Task: estimate the PBEsol result for ULiN2 [I4_1/amd].
Answer: density of states within about 0.4 eV of the Fermi level 0.929 states/eV per atom, spin polarisation near the Fermi level 65.87 % and largest spin moment on one atom 0.797 μB

Q: What does mBEEF give for a Tl-on-Al substitution (Tl_Al) in AlTi4 [C2/c] (1-in-6 replacement) (remark: doubtful: it includes the strain energy of another functional's geometry)?
A: The substitution energy is 0.7 eV.

Task: estimate the optB88-vdW result for an Y-on-Pd substitution (Y_Pd) in Cu3Au-type Cu3Pd (1-in-8 replacement).
Answer: density of states within about 0.4 eV of the Fermi level 0.338 states/eV per atom

Task: estimate the r2SCAN result for a Tl-on-Al substitution (Tl_Al) (12-fold site) in Al5Au7 [C2/m] (1-in-15 replacement).
Answer: lattice constant a 13.21 Å, lattice constant b 3.395 Å, lattice constant c 10.95 Å, mean distance from the doped site to its 12 nearest neighbours 3.064 Å and change in volume per atom 3.483 %

Task: estimate the PBEsol result for a Ti-on-Sc substitution (Ti_Sc) in ScNa2KBr6 [R3] (1-in-4 replacement).
Answer: net spin moment of the cell 1 μB and largest spin moment on one atom 0.878 μB

Task: estimate the PBEsol result for PbSiGe16C2 [Pm].
Answer: formation energy 0.3 eV per atom

Task: estimate the HSE06 result for a neutral missing Hf atom (V_Hf) in HfY2O5 [C2/c] (32 atoms per supercell) (remark: doubtful: the cell, or its vacuum, may be too small for this result).
Answer: calculated widest gap near the Fermi level 3.147 eV, calculated gap between filled and empty levels 2.032 eV, net spin moment of the cell 2 μB and largest spin moment on one atom 0.804 μB

Task: estimate the HSE06+D3(BJ) result for neutral interstitial In (In_i) in ordered In0.5Ga0.5S0.5Se0.5 [C2/m] (24 atoms per supercell).
Answer: calculated widest gap near the Fermi level 0.929 eV and calculated gap between filled and empty levels 0.000 eV